{"compound": "ZrPd metallic glass (atomic ratio Zr:Pd = 57:43)", "method": "r2SCAN", "remark": "a learned potential made the glass", "mass density ρm [g/cm³]": 8.322, "average number of nearest neighbors per atom": 12.2, "average distance between bonded atoms [Å]": 3.031, "E_form [eV/atom]": -0.494}